Calculated properties

Compound & Case & Functional & Remark & log10 of the equilibrium fractional coverage by the intact molecule at 250 °C, ignoring reactions \\
\hline
(2×1)-O/W(110) with 1/2 ML of O at 3-fold sites & MoF6 adsorbed, 1.13 nm² slab cell, gas phase at 10 Pa & transition-state theory on r2SCAN+rVV10 & not checked against measurements; includes a rearrangement of the surface & 0.0 \\
methylated a-SiO$_2$ (SiOCH model) with 2.8 Si-CH$_3$ and 1.4 OH per nm² & (2,4-dimethylpentadienyl)(ethylcyclopentadienyl)ruthenium adsorbed on a full inhibitor layer of (dimethylamino)trimethylsilane (bound by SiMe3(NMe2) + H* → SiC3H9* + C2H7N; 0.7 per nm²), 1.45 nm² slab cell, gas phase at 10 Pa & transition-state theory on ωB97M-V//r2SCAN+rVV10 & not checked against measurements; one patch of a glass that a learned potential made; the slab may have a lower form; with estimated vibrations & -8.2 \\